| Formula | Symmetry | System | Theory | Remark | Calculated smallest direct gap [eV] |
|---|---|---|---|---|---|
| LuLaF6 | P2/m | +2.4% uniaxial strain along [010] | HSE06@PBE | doubtful: the result may have an error that comes from the set-up or the analysis | 11.01 |